Simulation summary

α-quartz GeO2 in P3121, Y on Ge's site next to interstitial H, charge 0, C1 symmetry, local vibrational mode: the highest of 4, mainly a stretch of O-H by DFT (r2SCAN) (remark: the neighbours' giving way would lower it by roughly 3%) => ν_anh(0→1) of the uncoupled mode 3206 1/cm, first-overtone band position including anharmonicity 6153 1/cm, ν_anh(0→1) with D replacing H 2384 1/cm, anharmonic isotopic frequency ratio ν_H/νD 1.345, (ν_anh − ν_harm)/ν_harm -6.8 %